β-Si3N4(0001) with 6.0 OH and 6.0 NH per nm², band of the O-H stretch of hydrogen-bonded OH bonded to Si (2 modes per cell) at the reacting site before the step O-H* + SiMe3(NMe2) → O-SiMe3* + HNMe2, 1.5 nm² cell
functional: GGA-PBEsol
mean length of the stretching bonds: 0.995 Å

(0001) surface of AlN with three quarters of the outermost aluminum atoms bonded to OH and the remainder to H₂O, band of the Al-O stretch of OH2 bonded to Al (mixed with the motion of the slab's own bonds; 3 modes per cell), cell covering 1.0 square nanometres
functional: r2SCAN+rVV10
remark: the slab has an unscreened polarization field
mean length of the stretching bonds: 1.847 Å

Ge(001)-(2×1):H surface (termination intact outside the sites involved), band of the antisymmetric B-H stretch of BH2 bonded to two Ge (one mode per cell) at the reacting site after the step B2H6(g) → BH3* + BH3(g) (at the two atoms of one dimer (bare Ge and bare Ge)), cell covering 2.6 square nanometres
functional: r2SCAN+rVV10
remark: the product may have lower forms
mean length of the stretching bonds: 1.196 Å
Cartesian force constant between the bond's two atoms (along the bond): 21.5 eV/Å²

Si(100)-(2×1), with one H on each dimer atom, band of the C-H stretch of CH2 bonded to C and N (the 4th highest in wavenumber of 4 such; one mode per cell) at the reacting site after the step Si-H* + Hf(NEt2)4 → Si-Hf(NEt2)3* + HNEt2, 1.2 nm² cell
functional: rev-vdW-DF2
remark: the product may have lower forms
mean length of the stretching bonds: 1.124 Å

bare Ru(0001), band of the symmetric Ru-C stretch of CH2 bonded to C and two Ru (one mode per cell) at the reacting site after the step Et* → CH2=CH2* + H* (earlier: Et is adsorbed alone), 1.0 nm² cell
functional: rev-vdW-DF2
remark: the product may have lower forms
mean length of the stretching bonds: 2.221 Å

hydroxylated α-Al2O3(0001), with 15.3 bridging OH per nm², band of the O-H stretch of OH bonded to two Al (2 modes per cell) at the reacting site after the step O-SiMe3* + ZnEt2 → O-ZnEt* + SiMe3Et (earlier: SiMe3(NMe2) binds at O-H and loses NMe2 as HNMe2), 1.4 nm² cell
functional: rev-vdW-DF2
remark: the product may have lower forms
mean length of the stretching bonds: 0.968 Å

Si₀.₅Ge₀.₅(100) bearing OH at the Si end and H at the Ge end of each dimer, zigzagging along the dimer row, band of the Si-O stretch of OH bonded to Si (mixed with the bend of OH bonded to Si; motion of the slab's own bonds; the higher in wavenumber of 2 such; 2 modes per cell) at the reacting site before the step O-H* + SiMe3(NMe2) → O-SiMe3* + HNMe2, cell covering 1.2 square nanometres
functional: rev-vdW-DF2
remark: one random arrangement of the alloy
mean length of the stretching bonds: 1.677 Å

clean W(110), band of the W-O stretch of O bonded to Mo and three W (mixed with the Mo-O stretch of O bonded to Mo and three W; the 2nd highest in wavenumber of 3 such; 2 modes per cell) at the reacting site after the step MoO2Cl* → MoO2* + Cl* (earlier: MoO2Cl2 dissociates at its bond to Cl), cell covering 1.1 square nanometres
functional: GGA-PBEsol
remark: other bonds also changed, which the equation doesn't show; the product may have lower forms
mean length of the stretching bonds: 2.138 Å